r2SCAN+rVV10 gives triclinic PbGeS$_{2}$ (P$\bar{1}$, #2) an energy relative to competing phases of 50 meV atom⁻¹.
r2SCAN meta-GGA gives NaZr4Se5 (R3m) an energy relative to competing phases of 21 meV atom⁻¹ and an electronic DOS g(E$_{F}$) of 0.40 per eV per atom.
DFT (PBE) gives LaRh3B2 (P6/mmm) an energy relative to competing phases of 14 meV atom⁻¹.
r2SCAN meta-GGA gives LaOF (F-43m) an energy relative to competing phases of 49 meV atom⁻¹.
r2SCAN meta-GGA predicts that BaSrHf2O6 (barium strontium hafnium oxide) (I-42m, no. 121) has an energy relative to competing phases of 14 meV atom⁻¹.
r2SCAN meta-GGA predicts that tetragonal Ra$_{2}$BaZrO$_{5}$ (P4/mmm, #123) has an energy relative to competing phases of 15 meV atom⁻¹.
r2SCAN meta-GGA predicts that Y2WO6 (P-421m) has an energy relative to competing phases of 35 meV atom⁻¹.
r2SCAN meta-GGA gives hexagonal Mg$_{2}$NiSi (P6$_{3}$/mmc, #194) an energy relative to competing phases of 62 meV atom⁻¹ and an electronic DOS g(E$_{F}$) of 0.36 per eV per atom.